| Formula | Symmetry | Method | Plasma frequency [eV] | vF,rms [×10⁵ m/s] | λ × ρ0 [×10⁻¹⁶ Ω m²] | Lowest plasma frequency ωp [eV] | Maximum plasma frequency [eV] | Product of bulk resistivity and mean free path (ρ0λ) along the optimal axis [×10⁻¹⁶ Ω m²] |
|---|---|---|---|---|---|---|---|---|
| orthorhombic Ca5In2N4 | Cmce | r2SCAN | 2.20 | 4.57 | 54.8 | 0.23 | 3.75 | 18.8 |
| orthorhombic ordered Ba0.75Sr0.25 | Cmcm | r2SCAN | 1.82 | 2.97 | 48.5 | 1.21 | 2.63 | 25.3 |
| tetragonal Sr2CaAg | P4mm | r2SCAN | 2.84 | 5.10 | 34.1 | 1.71 | 3.26 | 27.1 |
| rhombohedral Ca2PdAl | R3m | r2SCAN+rVV10 | 4.42 | 6.10 | 16.7 | 4.12 | 4.57 | 16.2 |
| ScHfZn2 | P4/mmm | r2SCAN | 3.50 | 3.68 | 16.2 | 3.29 | 3.61 | 15.4 |
| orthorhombic NiPd5 | Cmmm | r2SCAN | 5.56 | 4.40 | 9.03 | 5.34 | 5.82 | 8.21 |
| triclinic Sc4MnZn | P-1 | r2SCAN | 1.39 | 1.29 | 35.9 | 1.13 | 1.64 | 27.1 |
| BaFeC | P4/nmm | r2SCAN+rVV10 | 1.68 | 2.00 | 39.9 | 0.95 | 1.94 | 30.5 |
| triclinic CuPdS4 | P-1 | r2SCAN+rVV10 | 2.12 | 3.12 | 35.9 | 1.21 | 2.76 | 22.4 |
| BaSr3Mg2 | P4/mmm | r2SCAN | 2.92 | 5.12 | 32.1 | 0.78 | 3.53 | 22.3 |
| monoclinic CrNi3Pd4 | C2/m | r2SCAN | 3.03 | 2.15 | 14.3 | 2.57 | 3.42 | 13.0 |
| tetragonal Ba2RhIrSi2 | P-4m2 | r2SCAN+rVV10 | 2.27 | 3.51 | 35.4 | 1.46 | 2.59 | 28.2 |
| orthorhombic CrFeRuGa | Imm2 | r2SCAN | 3.62 | 3.10 | 13.5 | 3.44 | 3.77 | 11.6 |
| Ba4Zn3Ga2 | C2/m | r2SCAN | 2.29 | 3.35 | 34.5 | 1.26 | 3.34 | 18.3 |
| Ba2Zn | Cmc21 | r2SCAN | 1.78 | 2.82 | 47.3 | 0.91 | 2.78 | 20.8 |
| orthorhombic MnAl3 | Pnma | r2SCAN | 4.37 | 5.43 | 15.4 | 3.55 | 4.76 | 13.5 |
| monoclinic ordered Sr0.25Ca0.75 | C2/m | r2SCAN | 1.04 | 2.28 | 116 | 0.98 | 1.08 | 105 |